DFT results

a-InGaZnO4 functionalized with OH at 6.9 groups/nm², In atom (in ClHInO; bonded to O and Cl, and to 3 O of the surface) of the adsorbed product of the step O-InCl2* + H2O → O-InCl(OH)* + HCl (earlier: InCl3 monomer binds at O-H and loses Cl as HCl), adsorbed at a surface density of 0.86 × 10¹⁴ per cm² by r²SCAN ΔSCF on r²SCAN+rVV10 geometries (remark: its lab check passed, but had no case like this; one small patch, and a learned potential made the glass; the surface is metastable, as it has a lower form; its calibration, in a metal, may not carry over; the product may have lower forms) => E_B(In 3d5/2) (adsorbate-free surface E_vac = 0, calibrated to one experimental line) 449.90 eV
(111) facet of In2O3 in the bixbyite structure, hydroxylated to 3.4 bridging OH per nm², surface In atom (bonded to 5 O, and to N of the adsorbate; 1.6 Å below the adsorbate-free surface's top heavy atom) beside reacted Hf(NMe2)4 (turned into C8H25HfN4 (with H from the slab, on In and O)), adsorbed at a surface density of 0.56 × 10¹⁴ per cm² by r²SCAN ΔSCF on r²SCAN+rVV10 geometries (remark: its lab check passed, but had no case like this; its calibration, in a metal, may not carry over; other products may be lower) => E_B(In 3d5/2) (adsorbate-free surface E_vac = 0, calibrated to one experimental line) 448.45 eV
Ge(100)-(2×1) with every dimer capped by one SH and one H, the SH groups aligned on one side of the row, In atom (in C2H6In; bonded to 2 C, and to 2 S of the surface) of the adsorbed product of the step S-H* + InMe3 → S-InMe2* + CH4, adsorbed at a surface density of 0.78 × 10¹⁴ per cm² by HSE06 ΔSCF on r²SCAN+rVV10 geometries (remark: its lab check passed, but had no case like this; its calibration, in a metal, may not carry over; the product may have lower forms) => E_B(In 3d5/2) (adsorbate-free surface E_vac = 0, calibrated to one experimental line) 449.32 eV
bare InP (110) substrate, surface In atom (bonded to 3 P, and to O of the adsorbate; 0.5 Å below the adsorbate-free surface's top heavy atom) beside intact adsorbed HCOOH, adsorbed at a surface density of 0.68 × 10¹⁴ per cm² by HSE06 ΔSCF on r²SCAN+rVV10 geometries (remark: its lab check passed, but had no case like this; its calibration, in a metal, may not carry over) => E_B(In 3d5/2) (adsorbate-free surface E_vac = 0, calibrated to one experimental line) 449.32 eV